{"compound": "H₂NiO₂", "space_group": "#164", "system": "neutral Ni monovacancy (V_Ni), 45-atom supercell at +0.75% (0001) epitaxial strain", "method": "PBEsol", "net spin magnetisation per cell [Bohr magnetons]": 14, "maximum atom-resolved spin moment [Bohr magnetons]": 1.541}
{"compound": "K2NiF4", "space_group": "I4/mmm", "system": "Mg substituting for Ni, 1 in 4", "method": "PBE", "net spin magnetisation per cell [Bohr magnetons]": 2, "maximum atom-resolved spin moment [Bohr magnetons]": 1.642}